Computed values

According to RPBE//rev-vdW-DF2, surface IrCl(CO) splitting into IrCl and CO, all adsorbed, on Al/Ir-terminated IrAl(110) precovered with 4.9 I per nm² (A = 1.02 nm²) (remark: this method puts whole depositions too far uphill) has an energy of reaction with all species adsorbed separately of -0.16 eV.
According to rev-vdW-DF2, the reaction Ti(CH3)Cp2* → TiCp2* + CH3* on Si-terminated TiSi(210) (axes b < c < a) (remark: this method puts whole depositions too far uphill; the surface itself rearranges) has an energy of reaction with all species adsorbed separately of -0.04 eV.
According to r2SCAN+rVV10//rev-vdW-DF2, the CH2CHCHCCH2* → CH2CCHCCH2* + H* step on the (001) face of Al/Cu-terminated η2-CuAl, indexed with b < c < a (remark: not checked against measurements) has an energy of reaction with all species adsorbed separately of 0.84 eV.
According to optB88-vdW//rev-vdW-DF2, Cl elimination from adsorbed SiH2Cl2 to adsorbed SiH2Cl on Si-terminated IrSi(011) (lattice axes b < a < c) carrying 7.6 preadsorbed Si/nm² (A = 1.57 nm²) (remark: not checked against measurements; the surface itself rearranges) has an energy of reaction with all species adsorbed separately of -0.95 eV.
At the rev-vdW-DF2 level, the reaction CH3C(C)(CH2)NH2* → CH3C(CH2)NH2* + C* on Pt(111) (remark: not checked against measurements) shows an energy of reaction with all species adsorbed separately of -0.49 eV.
At the RPBE//rev-vdW-DF2 level, the reaction CH2N* → HCN* + H* on Si-terminated Mo3Si(110) precovered with 11.8 N per nm² (1.35 nm² cell) (remark: not checked against measurements; the surface itself rearranges; the layer rearranges into a higher form than its reference, and a lower one may exist; the layer has a lower arrangement that the search missed; may include a further rebuilding of the surface) shows an energy of reaction with all species adsorbed separately of 0.21 eV.
At the rev-vdW-DF2//r2SCAN+rVV10 level, the etch step (*N)2(*NH)SiF + F2(g) → (*N)2SiF2···*NHF (F2 adding across the Si-N back bond (to *NH)) on amorphous Si3N4 with 4.3 × 10¹⁴ F/cm² and 4.3 × 10¹⁴ NH/cm² (Si with F at 1.59 Å and N at 1.69, 1.80 and 1.84 Å in the initial state, 1.16 nm² per cell) (remark: not checked against measurements; one patch of a glass that a learned potential made; one site of one small amorphous model; the surface is metastable, as it has a lower form) shows an energy change on forming the product from the separated reactants at the most favourable site identified of -2.09 eV.
According to r2SCAN+rVV10//rev-vdW-DF2, CHOH* → COH* + H* on Si-terminated HfSi(210) (b < c < a) (remark: not checked against measurements) has an energy of reaction with all species adsorbed separately of 0.51 eV.
At the r2SCAN+rVV10 level, the ligand transfer F* + AlH(CH3)2 → H* + AlF(CH3)2, which hands H to a top La atom (originally bonded to 9 F) on LaF3(0001) surface (cell area 1.33 nm²) (remark: not checked against measurements; other bonds change too) shows a ΔE_rxn (separated reactants → separated products) of 0.51 eV, an E(adsorbed products) − E(separated reactants) of -1.23 eV and a desorption energy of the product molecule of 1.74 eV.
According to optB88-vdW//rev-vdW-DF2, the reaction Ni(Cp)* → Ni* + (Cp)* on Ni/Si-terminated NiSi(010) (axes b < a < c) (remark: this method puts whole depositions too far uphill) has an energy of reaction with all species adsorbed separately of -0.26 eV.
At the RPBE//r2SCAN+rVV10 level, the reaction O-H* + O-B(NMe2)2* → (O)2B(NMe2)* + HNMe2 (later ligand exchange; following O-H* + B(NMe2)3 → O-B(NMe2)2* + HNMe2; the grafted B is bonded to one O of the surface) on OH-terminated amorphous SiO2 (4.1 OH nm⁻²) (simulation cell of area 1.45 nm²) (remark: not checked against measurements; one patch of a glass that a learned potential made) shows an energy of reaction including desorption of the gaseous product of -0.39 eV, a reaction energy, separated-product limit, at the best site found of -0.77 eV, a reaction energy to the bound products, pre-desorption of -0.10 eV and a desorption energy of the gaseous byproduct of -0.28 eV.
According to r2SCAN+rVV10//rev-vdW-DF2, the reaction Si2H6* + Br* → SiH3SiH2* + HBr* on Si-terminated NbSi2(10-12) precovered with 6.5 Br per nm² (1.53 nm² cell) (remark: not checked against measurements; the surface itself rearranges; an adsorbed state may be short-lived; the layer rearranges into a higher form than its reference, and a lower one may exist) has an energy of reaction with all species adsorbed separately of 0.27 eV.
At the r2SCAN+rVV10 level, the etch step (*Br)2(*O)2(*OH)Zn → the surface without it + ZnBr2(g) (ZnBr2 leaving; once the site has reacted with 2 HBr) on bare wurtzite ZnO(10-10) (1.34 nm² cell) (remark: not checked against measurements; it's only for a move to another site) shows an energy of reaction to the adsorbed products, desorption energy not included of 0.20 eV.
At the HSE06-D3(BJ)//r2SCAN+rVV10 with a CCSD(T) cluster correction level, the etch step (*Si)3CH + Br(g) → (*Si)3C• + HBr(g) (Br• taking H) on 4H-SiC(000-1), with one H on each top C atom (0.98 nm² cell) (remark: not checked against measurements; on the hexagonally stacked one of this polytype's two terraces; without the halogen atom's spin-orbit coupling) shows a ΔE_rxn (separated reactants → separated products) of 0.60 eV.
According to optB88-vdW//rev-vdW-DF2, the reaction CHCCHC* → CCHCC* + H* on Al/Cu-terminated θ-CuAl2(101) (remark: not checked against measurements) has an energy of reaction with all species adsorbed separately of 0.42 eV.
According to r2SCAN+rVV10//rev-vdW-DF2, Ni(tmeda)Cl2* + Al(CH3)2* → Ni(tmeda)Cl* + Al(CH3)2Cl* on Al-terminated Ni2Al3(10-11) (tmeda: tetramethylethylenediamine) (remark: this method puts whole depositions too far uphill) has an energy of reaction with all species adsorbed separately of -0.47 eV.
At the rev-vdW-DF2 level, the reaction Co(Me-amd)2* → Co(CH3NC(CH3)NCH2)(Me-amd)* + H* on Co/Si-terminated CoSi2(110) (Me-amd: N,N'-dimethylacetamidinate) (remark: this method puts whole depositions too far uphill) shows an energy of reaction with all species adsorbed separately of -0.28 eV.
At the optB88-vdW//rev-vdW-DF2 level, the dissociation of adsorbed CH3OH into adsorbed CH3 and adsorbed OH on Ru(10-15) bearing 1.8 acetylacetonate ligands per nm² (1.69 nm² cell, acac: acetylacetonate) (remark: not checked against measurements) shows an energy of reaction with all species adsorbed separately of -0.98 eV.
At the rev-vdW-DF2 level, NH* dissociation into H* and N* on Rh(211) with 9.4 preadsorbed NH per nm² (A = 1.07 nm²) (remark: not checked against measurements; the layer rearranges into a higher form than its reference, and a lower one may exist) shows an energy of reaction with all species adsorbed separately of 0.23 eV.
According to rev-vdW-DF2 on r2SCAN+rVV10 geometries, the reaction Ge-Ge + NH3 → Ge-NH2 + H-Ge of one molecule with one Ge-Ge bond in non-crystalline GeSe (at one 2.5 Å bond picked for a low transition state, with the attacked Ge bonded to 4 Ge, and the leaving Ge to 3 Se and 1 Ge at angles of 92°, 93° and 148° to the bond) (remark: the same calculation in r2SCAN+rVV10 missed its lab check on reaction energies; a learned potential made the glass; other bonds change too) has a ΔE_r with respect to the isolated gas molecule and the empty glass host (exothermic if < 0) of 0.56 eV.
At the r2SCAN+rVV10 level, the reaction Ti-O + CH3OH → Ti-OCH3 + H-O of one molecule with one Ti-O bond in amorphous TiO2 (mean over 3 typical bonds) (remark: this method missed its lab check on reaction energies; a learned potential made the glass; the search is unsure in glasses with a metal; at some sites the attacked bond doesn't fully break) shows a ΔE_r with respect to the isolated gas molecule and the empty glass host (exothermic if < 0) of 2.56 eV.
According to rev-vdW-DF2, the reaction Ir(cod)(Cp)* + H* → Ir(cod)* + CpH* on Ir(100) (cod: 1,5-cyclooctadiene) (remark: this method puts whole depositions too far uphill) has an energy of reaction with all species adsorbed separately of -3.24 eV.
At the optB88-vdW//rev-vdW-DF2 level, the loss of one I atom from adsorbed Al(CH3)I to the Cu(111) surface, leaving Al(CH3)* and I* (remark: this method puts whole depositions too far uphill; a bond is so stretched that an adsorbate may be little more than its pieces) shows an energy of reaction with all species adsorbed separately of -0.02 eV.
At the optB88-vdW//rev-vdW-DF2 level, WCl6* → WCl5* + Cl* on the Si-terminated tetragonal WSi2(112) surface with 4.8 CH3/nm² preadsorbed (A = 1.24 nm²) (remark: this method puts whole depositions too far uphill; includes a transfer of charge that depends on the cell, and is probably overstated; an adsorbed state may be short-lived) shows an energy of reaction with all species adsorbed separately of 0.26 eV.